compound	system	functional	remark	result
an isolated pair of neutral K and Tc atoms	lowest electronic state found, head-on collision, by centre-of-mass energy	scalar-relativistic LDA	not checked against measurements	classical turning point at 1000 eV 0.566 Å; classical turning point at 3000 eV 0.3877 Å
isolated neutral Li–As diatomic system	head-on impact, CM-frame energies, lowest electronic state obtained	scalar-relativistic r2SCAN	not checked against measurements	classical turning point at 1000 eV 0.275 Å; classical turning point at 3000 eV 0.1635 Å
isolated neutral Mg–Br diatomic system	head-on impact, CM-frame energies, lowest electronic state obtained	scalar-relativistic Hartree-Fock	not checked against measurements	classical turning point at 1 eV 1.798 Å; classical turning point at 3 eV 1.704 Å; classical turning point at 10 eV 1.516 Å; classical turning point at 30 eV 1.259 Å; classical turning point at 100 eV 0.935 Å; classical turning point at 1000 eV 0.4756 Å
isolated neutral C–P diatomic system	head-on impact, CM-frame energies, lowest electronic state obtained	scalar-relativistic CCSD(T)	not checked against measurements	classical turning point at 1000 eV 0.2962 Å; classical turning point at 3000 eV 0.1668 Å
an isolated pair of neutral Mn and Xe atoms	lowest electronic state found, head-on collision, by centre-of-mass energy	scalar-relativistic MP2	not checked against measurements	classical turning point at 1 eV 2.613 Å; classical turning point at 3 eV 2.180 Å; classical turning point at 10 eV 1.748 Å; classical turning point at 30 eV 1.437 Å; classical turning point at 100 eV 1.128 Å; classical turning point at 300 eV 0.873 Å
isolated neutral Rb–Nb diatomic system	head-on impact, CM-frame energies, lowest electronic state obtained	scalar-relativistic Hartree-Fock	not checked against measurements	classical turning point at 1 eV 2.724 Å; classical turning point at 3 eV 2.229 Å; classical turning point at 10 eV 1.834 Å; classical turning point at 30 eV 1.513 Å; classical turning point at 100 eV 1.187 Å; classical turning point at 300 eV 0.911 Å
isolated neutral Rh–Hf diatomic system	head-on impact, CM-frame energies, lowest electronic state obtained	scalar-relativistic PBE0	not checked against measurements	classical turning point at 300 eV 0.935 Å; classical turning point at 1000 eV 0.712 Å; classical turning point at 3000 eV 0.526 Å
isolated neutral Ga–Ru diatomic system	head-on impact, CM-frame energies, lowest electronic state obtained	scalar-relativistic MP2	not checked against measurements	classical turning point at 1 eV 1.778 Å; classical turning point at 3 eV 1.690 Å; classical turning point at 10 eV 1.527 Å; classical turning point at 30 eV 1.329 Å; classical turning point at 100 eV 1.076 Å